| formula | space group | system | functional | remark | result | observed |
|---|---|---|---|---|---|---|
| Ge3Si7C2 | P3m1 | neutral carbon-on-silicon antisite (site 1 of 7), 48 atoms/cell | GGA-PBEsol | - | D(E) averaged from about 0.4 eV below to about 0.4 eV above EF 0.120 states/eV per atom | - |
| Sc2Cu2Sn | P4/mbm | - | LDA | - | calculated band gap 0.00 eV | - |
| (11-20)-oriented Ta2RuNiSi2 surface | R3m | film thickness 6.1 Å | HSE | - | calculated band gap 0.00 eV | - |
| NbAuAl | I4mm | neutral niobium vacancy defect, 27 atoms/cell | r²SCAN | - | average outward breathing displacement of the defect's nearest neighbours -0.011 angstrom; maximum host-atom displacement 0.125 angstrom | - |
| Hf6PtSe2 | P31m | - | GGA-PBEsol | - | D(E) averaged from about 0.4 eV below to about 0.4 eV above EF 0.565 states/eV per atom | - |
| TiTa2Mo | Immm | (010) surface, 9.2 Å film | LDA (VWN) | - | D(E) averaged from about 0.2 eV below to about 0.2 eV above EF 1.108 states/eV per atom | - |
| Sr2Cu4GeAs3 | P-4m2 | neutral N interstitial, 30-atom cell, from the pure elements | HSE | doubtful: it includes the strain energy of another functional's geometry | ΔEf 1.45 eV | - |
| Mg7ZnO8 | P4/mmm | neutral magnesium vacancy defect (site 4 of 4), 32-atom simulation cell, with respect to the elemental phases | PBEsol+D3(BJ) | doubtful: it includes the strain energy of another functional's geometry | ΔEf 8.25 eV | - |
| Sr2Pd5P2 | P4/mmm | - | HSE12s | - | D(E) averaged from about 0.4 eV below to about 0.4 eV above EF 0.292 states/eV per atom | - |
| (11-20)-oriented Ru3Rh3Co surface | R3m | film thickness 6.6 Å | SOGGA | - | workfunction 4.45 eV | - |
| MnO2 (manganese dioxide) | Fd-3m | (0 0 1) facet, film thickness 8.0 Å | HSE | not the ground state | calculated band gap 2.69 eV | bulk MnO2 (pyrolusite, P42/mnm): band gap = 0.25 eV |
| PtTeSe4 | - | neutral selenium vacancy defect (next to 1 Pt and 2 Te) in a sheet, 36 atoms/cell | HSEsol | - | calculated widest band gap in the vicinity of the Fermi level 1.064 eV; calculated E_LUMO − E_HOMO 1.064 eV | - |
| P4N6O | Pnnm | (010) surface, 6.9 Å film | HSE | - | calculated band gap 3.71 eV | - |
| (1 0 0)-oriented Cs2BaI4 surface | C2/m | film thickness 13.4 Å | HSE | - | surface energy 0.07 J/m^2 | - |
| LiYF4 | I41/a | (001) surface, 10.7 Å film | r²SCAN+SOC | - | electron affinity 1.33 eV | - |
| CaGa4O7 | C2/c | molybdenum dopant on a gallium site (site 2 of 2), on 1 of 16 sublattice sites | LC-ωPBE | - | calculated E_LUMO − E_HOMO 6.614 eV; net spin magnetisation per cell 1 Bohr magnetons | - |
| Ta6NbWC4N4 | Fmm2 | - | r²SCAN | - | ΔEf -0.79 eV atom⁻¹ | - |
| (0 1 0)-oriented HfPd6Zn5 surface | Cmmm | film thickness 18.1 Å | r²SCAN | - | workfunction 4.40 eV | - |
| Ta2O5 (tantalum pentoxide) | Pmmn | chromium dopant on a tantalum site, x_Cr = 12.5% | HSE | doubtful: differences from other cells or methods may come from unequal k-meshes, smearings or other settings | maximum atom-resolved spin moment 1.002 Bohr magnetons | - |
| Sn2Ge7Si3 | Cm | - | PET-OMAD-S (machine-learned potential) | - | ΔEf 0.07 eV atom⁻¹ | - |
| Ag12Sn2BiSb | I4/mmm | - | mBEEF | - | D(E) averaged from about 0.4 eV below to about 0.4 eV above EF 0.274 states/eV per atom; excess enthalpy over a mechanical mixture of P4/mmm Ag6SnSb and P4/mmm Ag6SnBi 1.018 meV per atom | - |
| TaNb2Mo5 | Fmmm | - | r²SCAN | - | D(E) averaged from about 0.4 eV below to about 0.4 eV above EF 0.568 states/eV per atom | - |
| SbSeO | C2 | - | rVV10 | - | a-axis length 15.43 angstrom; lattice parameter b 4.003 angstrom; cell parameter along the c axis 4.244 angstrom; density ρ 5.534 g cm⁻³; mean nearest-neighbor separation 2.176 angstrom; ∠(a, c) of the conventional cell 97.04 deg | - |
| Zr3Zn3N | Fd-3m | gallium dopant on a zinc site (12-fold site), on 1 of 12 sublattice sites | HSE | - | substitution energy -0.60 eV | - |